Calculated properties

crystal & space group & system & functional & ⟨d$_{NN}$⟩ [Å] & distance from tin to the closest atom in its first coordination shell [Å] & longest Sn–X distance (X = first-shell neighbor) [Å] \\
\hline
SnTe & R-3m & +1.5% biaxial strain in the (0001) plane, other dimensions held & r2SCAN+rVV10 & 2.954 & 2.954 & 2.954 \\